First-principles data

- SrSe2 in I4/mcm: r2SCAN+rVV10 shifted to the HSE06 gap no(589 nm) 2.85, refractive index along the c axis at 589 nm 2.29
- Li2CeF6 in P-31m, #162: r2SCAN shifted to the HSE06 gap no(589 nm) 1.59, refractive index along the c axis at 589 nm 1.61
- Sb2SeS2 in Pnma, #62: r2SCAN+rVV10 shifted to the HSE06 gap index of refraction along a at a wavelength of 589 nm 3.90, nb(589 nm) 3.46, refractive index along the c axis at 589 nm 4.03
- LiLa3B2O8 in P-3m1, #164: r2SCAN shifted to the HSE06 gap no(589 nm) 2.01, refractive index along the c axis at 589 nm 2.08
- K3BeH5 in I4/mcm, #140: r2SCAN shifted to the HSE06 gap no(589 nm) 1.64, refractive index along the c axis at 589 nm 1.65
- C4H4BrCsN2O3 in P21/c, #14: r2SCAN+rVV10 shifted to the HSE06 gap refractive index at 64° from [001] at a wavelength of 589 nm 1.57, 589 nm refractive index along an indicatrix axis inclined at 23° to a 1.76, nb(589 nm) 1.79
- CH7NO in Pbca: r2SCAN+rVV10 shifted to the HSE06 gap index of refraction along a at a wavelength of 589 nm 1.49, nb(589 nm) 1.51, refractive index along the c axis at 589 nm 1.50
- Mg3HgSe4 in Pmn21: r2SCAN+rVV10 shifted to the HSE06 gap index of refraction along a at a wavelength of 589 nm 2.47, nb(589 nm) 2.43, refractive index along the c axis at 589 nm 2.46
- C32H22CuF2N6S4 in C2/m, #12: r2SCAN+rVV10 shifted to the HSE06 gap 589 nm refractive index along an indicatrix axis inclined at 32° to a 1.66, refractive index at 15° from [001] at a wavelength of 589 nm 2.06, nb(589 nm) 2.16
- Cd2Sn2AsP3 in C2: r2SCAN+rVV10 shifted to the HSE06 gap index of refraction at 589 nm for light polarized perpendicular to the ab-plane 3.84, nb(589 nm) 3.86, index of refraction along a at a wavelength of 589 nm 3.91
- TbAgSe2 in I41md, #109: r2SCAN shifted to the HSE06 gap no(589 nm) 3.10, refractive index along the c axis at 589 nm 2.94
- Cs2CrCl2F4 in I4/mmm, #139: r2SCAN+U+rVV10 shifted to the HSE06 gap no(589 nm) 1.68, refractive index along the c axis at 589 nm 1.80
- FrH2I in Pmmn, #59: r2SCAN+rVV10 shifted to the HSE06 gap index of refraction along a at a wavelength of 589 nm 1.74, nb(589 nm) 1.79, refractive index along the c axis at 589 nm 1.76
- Gd2Ge2O7 in P1, #1: r2SCAN shifted to the HSE06 gap refractive index at 32° from [001] at a wavelength of 589 nm 1.90, 589 nm refractive index along an indicatrix axis inclined at 25° to a 1.90, refractive index for 589 nm light polarised at an angle of 40° to the b-axis 1.92
- C10H12N2O8S2 in P-1, #2: r2SCAN+rVV10 shifted to the HSE06 gap refractive index for 589 nm light polarised at an angle of 35° to the b-axis 1.54, refractive index at 20° from [001] at a wavelength of 589 nm 1.75, 589 nm refractive index along an indicatrix axis inclined at 29° to a 1.77
- SbP4O12 in P-1: r2SCAN shifted to the HSE06 gap refractive index at 38° from [001] at a wavelength of 589 nm 1.66, 589 nm refractive index along an indicatrix axis inclined at 59° to a 1.68, refractive index for 589 nm light polarised at an angle of 43° to the b-axis 1.72
- C3H12GaP in P21/m, #11: r2SCAN+rVV10 shifted to the HSE06 gap refractive index at 589 nm nearly normal to the bc plane 1.68, nb(589 nm) 1.69, refractive index at 4° from [001] at a wavelength of 589 nm 1.73
- Rb2Bi(IO3)5 in Aem2: r2SCAN shifted to the HSE06 gap index of refraction along a at a wavelength of 589 nm 2.03, nb(589 nm) 2.06, refractive index along the c axis at 589 nm 2.01
- Cu3FeCmTi3O12 in R-3, #148: r2SCAN+U shifted to the HSE06 gap no(589 nm) 2.55, refractive index along the c axis at 589 nm 2.53
- Ca3YRhO6 in R-3c, #167: r2SCAN shifted to the HSE06 gap no(589 nm) 2.06, refractive index along the c axis at 589 nm 2.18
- Ra2Cu2PuSe5 in C2/m, #12: r2SCAN+rVV10 shifted to the HSE06 gap n(589 nm) nearly ⊥ ab 2.42, 589 nm refractive index along an indicatrix axis inclined at 34° to a 2.68, refractive index for 589 nm light polarised at an angle of 34° to the b-axis 2.78
- Tl2CaF8 in C2/m, #12: r2SCAN shifted to the HSE06 gap refractive index at 35° from [001] at a wavelength of 589 nm 1.56, nb(589 nm) 1.57, 589 nm refractive index along an indicatrix axis inclined at 21° to a 1.62
- SrCuCo2F8 in Cmmm, #65: r2SCAN+U shifted to the HSE06 gap index of refraction along a at a wavelength of 589 nm 1.56, nb(589 nm) 1.47, refractive index along the c axis at 589 nm 1.54
- Rb2SrCeBr8 in P2/m, #10: r2SCAN+rVV10 shifted to the HSE06 gap refractive index along the c axis at 589 nm 1.94, index of refraction along a at a wavelength of 589 nm 2.00, nb(589 nm) 2.13